monoclinic Mg5Pd6Sn [P2/m] was studied in HSE06, where its density of states within about 0.4 eV of the Fermi energy equals 0.317 states/eV per atom. Within PBEsol, tetragonal HfIrRh2 [P4/mmm] is found to have a density of states within about 0.4 eV of the Fermi energy of 0.846 states/eV per atom.